amorphous In-Zn mixed oxide with a molar In-to-Zn ratio of 1:5, In atom (bonded to 5 O; to 6 O without the defect; 2.56 Å from the defect) at an O vacancy (charge +2; the missing O was bonded to 1 In and 3 Zn; nearest metals Zn at 2.0 Å, Zn at 2.2 Å, Zn at 2.5 Å, In at 2.6 Å and In at 3.3 Å) / r²SCAN (remark: such values missed their lab check, which had only other elements; a learned potential made the glass; the sign means little, as η is near 1) / quadrupole coupling C_Q of ¹¹⁵In -150 MHz / field-gradient asymmetry η 0.99
interstitial carbon near the interface between nitrided SiO2 and 4H-SiC(11-20), 2.3 Å into the 4H-SiC from interface 2, bonded to 1 C + 1 N + 1 Si at charge +2, bonded to 4 Si at charge -1 / r²SCAN (remark: one site in one model; one charge is only metastable; the defect moves or rebonds away from this site; its depth differs with its charge; the same calculation in HSE06 missed its lab check) / transition level above valence band of 4H-SiC (+2/+1) -0.57 eV
diffusion of the pair of substitutional P and a vacancy on Si sites along the (131) twin boundary in C54 TiSi2, a shortest, c longest / r²SCAN (remark: not checked against measurements) / migration barrier (along [10-1]) 1.84 eV / migration barrier (in the plane, perpendicular to [10-1]) 1.84 eV / migration barrier in the easiest direction minus the bulk's 1.23 eV / migration barrier in the easiest direction minus the bulk's, plus the segregation energy -0.18 eV
gas-phase dissociative electron attachment e⁻ + Sc(NH2)(OiPr)2 → Sc(NH2)(OiPr) + OiPr⁻ / r²SCAN-D4//ωB97X-D3(BJ) (remark: not checked against measurements) / thermochemical threshold energy at 0 K 3.23 eV
gas-phase proton-transfer reaction AlH2(C2H5) + H2 → AlH3 + C2H6 / CCSD(T)//ωB97X-D3(BJ) (remark: the same calculation in ωB97M-V missed its lab check on activation energies) / activation enthalpy at 298 K (from separated reactants, singlet path) 106.0 kJ/mol
gas-phase oxidative addition CoCp(CO) + HBr → CoHCpBr(CO) / ωB97X-D3(BJ) / activation entropy at 298 K and 1 bar (from separated reactants, triplet path) -133.2 J/(mol K) / zero-point contribution to the activation enthalpy (from separated reactants, triplet path) -0.4 kJ/mol
dissociation of adsorbed Rh(hfac)(CO)2 into adsorbed Rh(CF3C(O)CC(CF3)O)(CO)2 and adsorbed H on Rh(111) carrying 2.5 preadsorbed CH3 per nm², 1.57 nm² cell, hfac: hexafluoroacetylacetonate / rev-vdW-DF2 (remark: the search may have missed a lower arrangement of the layer) / C-H distance in the transition state (breaking bond) 1.58 Å / magnitude of the transition state's imaginary frequency (rigid slab) 885 cm-1 / net Bader charge on the adsorbate in the transition state -1.03 e / zero-point correction to the forward barrier -0.17 eV
zinc blende Si0.5Ge0.5, Nb_{Si}, an ordered alloy, charge 0, spin 1/2, about D2d symmetry, nucleus: Nb with 4 Ge at 2.54 Å, part of the defect and with the most spin / r²SCAN on HSE06 geometries (remark: transition-metal guests' couplings missed their lab check; the orbital term is left out, and may be large; in a test radical the isotropic part was over 25% off the all-electron value) / axial ⁹³Nb hyperfine coupling b (A∥ = a + 2b) -51.0 MHz
bare monoclinic-phase HfO2 (001) substrate, Zr atom (bonded to 4 Cl, and to 2 O of the surface) of intact adsorbed ZrCl4, adsorbate coverage of 0.95 per nm² / HSE06 ΔSCF on r²SCAN+rVV10 geometries (remark: its lab check passed, but had no case like this; the surface is metastable, as it has a lower form; partly dissociated, with a bond stretched by over 18%; its calibration, in a metal, may not carry over; a bond of the surface opens; less sure for a transition metal in a compound) / core-level Zr 3d5/2 binding energy (from the vacuum level of the adsorbate-free surface, calibrated to one measured line) 187.62 eV
aluminum nitride (AlN), Ru_{Al}, charge -1, spin 1, about C3v symmetry, nucleus: Al with 4 N at 1.82 to 1.90 Å, 3.15 Å from the atom with the most spin, mean of 6 alike / DD-PBE0 on HSE06 geometries (remark: the ground state is unsure) / quadrupole coupling eQVzz/h of ²⁷Al -5.55 MHz / net spin on the atom (in its Voronoi cell) 0.021 electrons
unsupported 6-cation-layer (101) slab cleaved from ferroelectric o-Hf0.5Zr0.5O2 (Pca21), polar along c, Hf and Zr ordered in alternate layers, positive face carrying 1 extra OH⁻ and negative face 1 extra H⁺ per 37 Å² / r²SCAN+rVV10 (remark: not checked against measurements; the bare film is only metastable; sensitive to the arrangement of H) / change in ionisation energy from the bare film (from the bulk band edge, mean of both faces) -0.73 eV
Al-Re compound Al6Re [No. 63], V_{Re}-O_{i} complex / r²SCAN + defect scattering theory (remark: not checked against measurements; only the initial slope, as a whole at.% may add far less; probably only metastable against splitting into two defects) / residual resistivity in the dilute limit (averaged over directions) 133 μΩ cm per at.% / residual resistivity in the dilute limit (along a) 218 μΩ cm per at.% / residual resistivity in the dilute limit (along b) 89.7 μΩ cm per at.% / residual resistivity in the dilute limit (along c) 91.0 μΩ cm per at.%